Computed values

Calculations on a (110) slab of NiRuSc$_2$ in P4/mmm (11.2 Å thick film) with hybrid DFT (HSE06) yield a calculated energy band gap of 0.00 eV.